Computed values

DFT-HSE06 run on In5Al (space group Cmmm), (010) surface, 13.2 Å film finished: theoretical Eg = 0.0 eV
BEEF-vdW run on CaZn2GaAl (space group I-4m2), In substituting for Zn, 1 in 10 finished: near-Fermi-level density of states (DOS, window half-width ≈ 0.4 eV) = 0.329 states/eV per atom
DFT-r2SCAN run on V3S2, vanadium-site Ti (Ti_V) (13-fold site) in a sheet, 16.7% Ti substitution finished: near-Fermi-level density of states (DOS, window half-width ≈ 0.4 eV) = 0.666 states/eV per atom
DFT-PBEsol run on SrInAlTe4 (space group P4/nbm) finished: c13 = 13.42 GPa, c33 = 62.03 GPa, c44 = 13.71 GPa, Poisson's ratio νH in the Hill approximation = 0.254, vL (polycrystal) = 2.939 km/s, isotropic aggregate VS = 1.688 km/s
DFT-r2SCAN run on TaRuCoZn (space group F-43m), (110) surface, 4.2 Å film finished: mean nearest-neighbour distance = 2.428 Å, slab thickness between the outermost nuclei = 2.422 Å, shortest interatomic distance = 2.363 Å
DFT-r2SCAN run on wolframite-type scandium tantalate, Ta-site In (In_Ta), 1/8 substitution finished: substitution energy E_sub = 9.6 eV
MACE-MPA-0 (machine-learned potential) run on Sc8Hf2Zr (space group P-1), Nb substituting for Sc (next to 2 Hf, 9 Sc and 1 Zr), 1 in 24 finished: substitution energy E_sub = 0.2 eV
DFT-r2SCAN run on Rh4GaAl3 (space group P4/mmm), Ru substituting for Rh, 1 in 16 finished: near-Fermi-level density of states (DOS, window half-width ≈ 0.4 eV) = 0.260 states/eV per atom
DFT-r2SCAN run on Cs5AuO2Se (space group P4/mmm) finished: a = 5.899 Å, unit-cell parameter c = 9.702 Å
DFT (LDA) run on PuZnGa (space group Imma) finished: net magnetic moment μ = 1.8 Bohr magnetons per atom
LAK run on InGa3ScAlN6 (space group R3) (remark: doubtful: it includes the strain energy of another functional's geometry) finished: formation energy from the elements = -0.9 eV atom⁻¹
DFT-PBEsol run on FePd5, (010)-oriented film, around 11 angstroms thick, outermost palladium swapped out for nickel finished: spin polarization near the Fermi level = -61.30 %, maximum local spin moment = 3.089 μB
r2SCAN+rVV10 run on 1T-TiS2 (space group P-3m1) finished: a = 3.411 Å, unit-cell parameter c = 5.739 Å [observed: a = 3.408, c = 5.7 Å (hexagonal)]
DFT-PBEsol run on (311)-oriented cuprite copper(I) oxide surface, 5.1 Å thick layer finished: theoretical lowest direct bandgap = 0.722 eV [observed: bulk Cu2O (cubic, Pn-3m): band gap 2.17 eV (298 K)]
DFT-HSE06 run on Y3Rh9Sn3Si2 (space group P-62m), Sc substituting for Y, 1 in 6 finished: substitution energy E_sub = 0.2 eV
DFT-PBEsol run on (11-20)-oriented iron surface (space group P6/mmm), 9.5 Å thick layer (remark: doubtful) finished: net magnetic moment μ = 0.3 Bohr magnetons per atom
DFT-HSE06 run on (010)-oriented ordered Sn0.5Ge0.5Te surface (space group Cm), 6.4 Å thick layer finished: theoretical Eg = 0.6 eV
r2SCAN0 run on MgHgZnS3 (space group P3m1), Hg-site Sb (Sb_Hg) (site 2 of 2), 1/6 substitution finished: theoretical occupied-unoccupied gap = 0.000 eV
DFT-PBEsol run on cubic potassium hexabromoiridate(IV), neutral Br vacancy (V_Br), 36-atom supercell, referenced to the pure elements finished: formation energy E_f = 1.3 eV
SOGGA run on La2Cu3GaGe4 (space group P-4m2), Ge-site Pb (Pb_Ge) (site 1 of 3), 1/16 substitution finished: near-Fermi-level density of states (DOS, window half-width ≈ 0.4 eV) = 0.277 states/eV per atom
DFT-r2SCAN run on neptunium monophosphide (space group Pm-3m) (remark: doubtful) finished: c11 = 132.7 GPa, c12 = 51.58 GPa, c44 = -25.30 GPa
DFT-r2SCAN run on Ta4AlGe (space group I422), (100) surface, 12.5 Å film finished: work function Φ = 3.8 eV
r2SCAN+D3(BJ) run on TaW3S7Te (space group P1) (remark: doubtful) finished: near-Fermi-level density of states (DOS, window half-width ≈ 0.4 eV) = 0.254 states/eV per atom
DFT-PBEsol run on ZrTi3N (space group Pm-3m), neutral Zr vacancy (V_Zr), 35-atom supercell, referenced to the pure elements finished: formation energy E_f = 2.5 eV